Simulation summary

[LAK] Li2SbNbO6 in R-3 (remark: doubtful: it includes the strain energy of another functional's geometry): formation energy = -2.3 eV per atom
[DFT-r2SCAN] BaCaHf2O6 in #123: formation energy = -3.7 eV per atom
[RPBE] CuZnO2 in P3m1: volume = 13 Å³ per atom
[DFT (LDA)] Ta2Si in #140, biaxial ε_∥ = +1%, (100) plane: density of states at the Fermi level = 0.531 states/eV per atom, energy relative to the unstrained cell = 3.384 meV/atom, mean in-plane stress, positive in tension = 3.408 GPa
[DFT (LDA)] Li2CdSn in #225: density of states within about 0.2 eV of the Fermi level = 0.330 states/eV per atom
[DFT-PBEsol] HfTiO4 in C2/m, +4.5% biaxial strain in the (001) plane: lattice constant a = 13.21 Å, lattice constant b = 4.037 Å, lattice constant c = 6.611 Å, density = 5.746 g/cm³, mean distance to the nearest neighbour = 1.940 Å, shortest distance from Ti to its first shell of neighbours = 1.738 Å [experiment: unstrained HfTiO4 (Pbcn): density 7.21 g/cm³]
[DFT (LDA)] SnSiGe2O8 in P2/m, +1.12% shear strain between [001] and [010]: hole mass (harmonic mean over directions) = 1.434 m_e, energy relative to the unstrained cell = 0.553 meV/atom, shear stress = 1.698 GPa
[mBJ] LuTlTe2 in #140: hole mass (harmonic mean over directions) = 0.418 m_e
[DFT-PBE] Ta2CuAl5 in #123: density of states within about 0.2 eV of the Fermi level = 0.513 states/eV per atom
[HSE06@PBE] Hf2SnSiO8 in P-1, +1% biaxial strain in the (010) plane, other dimensions held: theoretical band gap = 4.7 eV
[r2SCAN+rVV10] TiPtS4 in #12: formation energy = -1.0 eV per atom
[DFT-PBEsol] ThOs2Si2 in I4/mmm, -1.5% uniaxial strain along [001] (remark: without LO-TO splitting): highest zone-center phonon frequency = 422 cm⁻¹